Simulation summary

Calculations on tetragonal Y5GeAs4 [I4/m] with DFT (r2SCAN) yield a shear modulus of 44.9 GPa, a modulus of elasticity of 113 GPa, a Poisson's ratio of 0.26, a mass density of 5.47 g/cm3, a bulk modulus (K) of 79.0 GPa and an elastic anisotropy index Aᵁ of 0.96.